Computed values

r²SCAN+rVV10 shifted to the HSE06 gap run on SrAg2NpCl8 in P-1 finished: refractive index n at 26° from [010] (λ = 589 nm) = 1.85, n(589 nm) at 29° from c = 1.92, refractive index at 589 nm in a direction 41° from the a axis = 2.02
r²SCAN+rVV10 shifted to the HSE06 gap run on CdAsCl in P2₁/m finished: refractive index (589 nm, nearly ⊥ bc plane) = 2.77, index of refraction along b at a wavelength of 589 nm = 2.85, n(589 nm) at 5° from c = 2.93
r²SCAN+rVV10 shifted to the HSE06 gap run on Cs₂LiScSb₂ in Ibam finished: refractive index along the a axis at 589 nm = 3.18, index of refraction along b at a wavelength of 589 nm = 2.94, index of refraction for c-polarized light (589 nm) = 3.32
r²SCAN+rVV10 shifted to the HSE06 gap run on Cu2Ga2Se7Cl8 in C2/c finished: index of refraction along b at a wavelength of 589 nm = 2.15, index of refraction for c-polarized light (589 nm) = 2.19, refractive index along a* (λ = 589 nm) = 2.39
r²SCAN shifted to the HSE06 gap run on bismuth oxide in Pm finished: refractive index at 589 nm in a direction 28° from the a axis = 2.37, index of refraction along b at a wavelength of 589 nm = 2.56, n(589 nm) at 22° from c = 2.58; vs observed: Bi2O3 (monoclinic, P21/c): refractive index = 2.45 (at 589 nm, only one index listed)
r²SCAN+U+rVV10 shifted to the HSE06 gap run on RbMgMoCl₆ in P312 finished: ordinary refractive index at 589 nm = 1.77, index of refraction for c-polarized light (589 nm) = 1.75
r²SCAN shifted to the HSE06 gap run on Li₂CdRuF₈ in Cmmm finished: refractive index along the a axis at 589 nm = 1.55, index of refraction along b at a wavelength of 589 nm = 1.65, index of refraction for c-polarized light (589 nm) = 1.60
r²SCAN+rVV10 shifted to the HSE06 gap run on C₂H₆N₈O₃ in P1̄ finished: refractive index along a* (λ = 589 nm) = 1.48, refractive index n at 31° from [010] (λ = 589 nm) = 1.90, n(589 nm) at 20° from c = 2.13
r²SCAN shifted to the HSE06 gap run on La₆Ga₁₁TaO₂₈ in C2 finished: refractive index along a* (λ = 589 nm) = 1.93, index of refraction along b at a wavelength of 589 nm = 1.93, index of refraction for c-polarized light (589 nm) = 1.95
r²SCAN+rVV10 shifted to the HSE06 gap run on C₂₂H₃₄MnN₆O₁₂ in P1̄ finished: refractive index n at 34° from [010] (λ = 589 nm) = 1.57, refractive index n at 56° from [010] (λ = 589 nm) = 1.72, n(589 nm) at 21° from c = 1.79
r²SCAN shifted to the HSE06 gap run on K₂PaF₆ in P6̄2m finished: ordinary refractive index at 589 nm = 1.51, index of refraction for c-polarized light (589 nm) = 1.55
r²SCAN+U+rVV10 shifted to the HSE06 gap run on BaMnH2Cl8 in C2/m finished: refractive index n at 3° from [010] (λ = 589 nm) = 2.11, refractive index at 589 nm in a direction 22° from the a axis = 2.19, n(589 nm) at 35° from c = 2.27
r²SCAN+rVV10 shifted to the HSE06 gap run on Cs6H3Br2Cl in C2/m finished: index of refraction along b at a wavelength of 589 nm = 1.67, refractive index at 589 nm in a direction 48° from the a axis = 1.68, n(589 nm) at 34° from c = 1.69
r²SCAN shifted to the HSE06 gap run on La₂CdO₄ in C2/m finished: refractive index at 589 nm in a direction 49° from the a axis = 2.00, index of refraction along b at a wavelength of 589 nm = 2.01, n(589 nm) at 18° from c = 2.06
r²SCAN shifted to the HSE06 gap run on rubidium hexafluoroplumbate in P3̄m1 finished: ordinary refractive index at 589 nm = 1.54, index of refraction for c-polarized light (589 nm) = 1.52
r²SCAN shifted to the HSE06 gap run on GaTa(PO₄)₂(SO₄) in Cc finished: n(589 nm) at 4° from c = 1.69, index of refraction along b at a wavelength of 589 nm = 1.70, refractive index (589 nm, nearly ⊥ bc plane) = 1.72
r²SCAN shifted to the HSE06 gap run on BiInF₄ in I4₁/amd finished: ordinary refractive index at 589 nm = 2.04, index of refraction for c-polarized light (589 nm) = 2.08
r²SCAN shifted to the HSE06 gap run on calcium ruthenium trioxide in R3̄ finished: ordinary refractive index at 589 nm = 2.79, index of refraction for c-polarized light (589 nm) = 2.51
r²SCAN+rVV10 shifted to the HSE06 gap run on Cs3CeY2Te6 in C2/m finished: refractive index at 589 nm normal to the ab plane = 2.29, index of refraction along b at a wavelength of 589 nm = 2.40, refractive index along the a axis at 589 nm = 2.40
r²SCAN+rVV10 shifted to the HSE06 gap run on C₈H₁₀Cd₂N₄O₁₀S in P1̄ finished: refractive index n at 33° from [010] (λ = 589 nm) = 1.53, refractive index at 589 nm in a direction 8° from the a axis = 1.77, n(589 nm) at 30° from c = 1.81
r²SCAN+rVV10 shifted to the HSE06 gap run on MgMn₂O₈ in P3̄m1 finished: ordinary refractive index at 589 nm = 2.55, index of refraction for c-polarized light (589 nm) = 2.59
r²SCAN+rVV10 shifted to the HSE06 gap run on ordered W₀.₅Mo₀.₅Se₂ in P3̄m1 finished: ordinary refractive index at 589 nm = 4.73, index of refraction for c-polarized light (589 nm) = 3.34
r²SCAN+rVV10 shifted to the HSE06 gap run on Cs₂HgAlBr₅ in I4mm finished: ordinary refractive index at 589 nm = 1.98, index of refraction for c-polarized light (589 nm) = 1.96
r²SCAN+rVV10 shifted to the HSE06 gap run on RbAgCaCl4 in P21/m finished: index of refraction along b at a wavelength of 589 nm = 1.71, n(589 nm) at 13° from c = 1.74, refractive index at 589 nm in a direction 20° from the a axis = 1.76